Calculated properties

PBEsol predicts that interstitial N impurity at the asymmetric Σ75 grain boundary (3 -4 0)/(2 -11 10) of bcc Mo, misorientation angle 52.2° (site ranked 47 of 147 by stability with a machine-learned interatomic potential (1 = most stable), 0.67 solute atoms/nm²) (remark: not checked against measurements) has a segregation energy E_seg, referenced to the lowest-energy site in bulk Mo (negative means segregation is favorable) of -1.42 eV.